| formula | space group | case | theory | remark | result |
|---|---|---|---|---|---|
| Cd2SnO4 | C2/m | neutral Cd-on-Sn antisite, 28-atom cell | PBEsol | doubtful: the moment doesn't fit the electron count, so bands are partly filled on this k-mesh | net magnetic moment of the simulation cell (spin only) 0.994 μ_B; maximum spin magnetic moment on a single atom 0.093 μ_B |
| Cs$_2$TcBr$_6$ | #225 | (110)-oriented surface, 14.8 Å thick | PBEsol | - | γ$_{surf}$ 0.11 J m⁻² |
| Nb$_2$VMo | #216 | neutral vanadium-on-niobium antisite defect (next to 4 Mo and 4 Nb), 32 atoms/cell | vdW-DF-C09 | - | density of states N(E) averaged over approximately E$_F$ ± 0.4 eV 1.234 states/eV per atom |
| Cd2HgTe3 | C2 | V substituting for Cd, 25% V | r2SCAN | doubtful: the moment doesn't fit the electron count, so bands are partly filled on this k-mesh | net magnetic moment of the simulation cell (spin only) 2.755 μ_B; maximum spin magnetic moment on a single atom 2.472 μ_B |
| MnGe4Se5 | I4 | (110) surface, 12.3 Å film | PBEsol | - | calculated band gap E$_g$ 0.44 eV |
| Cu3Au-type TiPt$_3$ | - | iron dopant on a titanium site, substituted fraction x = 1/8 | HSE06 | doubtful | density of states N(E) averaged over approximately E$_F$ ± 0.4 eV 0.270 states/eV per atom |
| La$_2$Pd$_5$P$_2$ | #123 | sulfur dopant on a phosphorus site, substituted fraction x = 1/8 | PET-OMAD-S (machine-learned potential) | - | ΔE$_{sub}$ 0.16 eV |
| Y4CSeS2 | P2/m | I substituting for S (site 2 of 2), 1 in 8 | LDA | doubtful: it includes the strain energy of another functional's geometry | ΔE$_{sub}$ 1.76 eV |
| BaIr4Si4 | I4/m | (001) surface, 4.1 Å film | PBEsol | doubtful | density of states N(E) averaged over approximately E$_F$ ± 0.2 eV 0.665 states/eV per atom |
| CoSeBr | #59 | neutral missing cobalt atom, 24 atoms/cell | r²SCAN+rVV10 | - | average outward breathing displacement of the defect's nearest neighbours 0.048 Å; maximum host-atom displacement Δr$_{max}$ 0.089 Å |
| Ni$_3$Au | #139 | lithium dopant on a nickel site (site 1 of 2), 4.17% Li substitution | PBEsol | - | density of states N(E) averaged over approximately E$_F$ ± 0.4 eV 1.452 states/eV per atom; spin polarization near the Fermi level -56.62 %; maximum spin magnetic moment on a single atom 0.562 μ_B |
| La$_2$Ni$_4$InGa$_3$ | #115 | neutral interstitial lanthanum, 30 atoms/cell | r2SCAN | - | maximum host-atom displacement Δr$_{max}$ 1.691 Å |
| LaPd$_3$In$_2$ | #194 | neutral missing indium atom, 36-atom supercell, elemental reference states | r2SCAN | - | E$_{form}$ 1.97 eV |
| LaAuZn$_2$In | #119 | (100)-oriented surface, 6.5 Å thick | r2SCAN | - | average nearest-neighbor distance ⟨d$_{NN}$⟩ 2.673 Å; extent of the slab's atomic coordinates along the surface normal 4.496 Å; minimum interatomic distance 2.356 Å |
| Ni$_2$SeTe$_2$ | #2 | (100)-oriented surface, 10.9 Å thick | BLYP | - | density of states N(E) averaged over approximately E$_F$ ± 0.2 eV 0.626 states/eV per atom |
| Sb$_2$Te$_3$ | #164 | freestanding sheet, 2 layers thick | HSE06+D3 | - | calculated minimum direct band gap 0.875 eV |
| BaPtAs$_2$O$_8$ | #12 | antimony dopant on an arsenic site, substituted fraction x = 1/6 | HSE06 | doubtful: two programs disagree under PBEsol | ΔE$_{sub}$ 1.14 eV |
| TiHfZrTaSe$_8$ | #10 | - | PET-OMAD-S (machine-learned potential) | doubtful: it includes the strain energy of another functional's geometry | enthalpy of mixing ΔH$_{mix}$ from the P2/m end members TiHf$_2$TaSe$_8$ and TiZr$_2$TaSe$_8$ 0.300 meV per atom |
| TaAu$_5$ | #38 | molybdenum dopant on a tantalum site, substituted fraction x = 1/6 | HSE06 | - | density of states N(E) averaged over approximately E$_F$ ± 0.4 eV 0.408 states/eV per atom |
| TiAl3 | I4/mmm | - | optPBE-vdW | - | density of states N(E) averaged over approximately E$_F$ ± 0.4 eV 0.399 states/eV per atom |
| MgZrN$_2$ | - | (001) slab, film thickness ca. 11 Å, Miller–Bravais indices {11-20} in the hexagonal parent, Cu substitution at the outermost Mg positions | HSE06 | - | calculated band gap E$_g$ 0.00 eV |
| NbPdGa | #107 | (110)-oriented surface, 10.2 Å thick | HSE06 | doubtful: it includes the strain energy of another functional's geometry | γ$_{surf}$ 1.90 J m⁻² |
| MgY$_2$Ag | #225 | neutral missing silver atom, 32-atom supercell, elemental reference states | PBEsol | - | E$_{form}$ 1.93 eV |
| CuMoO$_4$-III | #2 | ruthenium dopant on a molybdenum site, substituted fraction x = 1/4 | r²SCAN+rVV10 | not the ground state; doubtful: it includes the strain energy of another functional's geometry | ΔE$_{sub}$ 5.30 eV |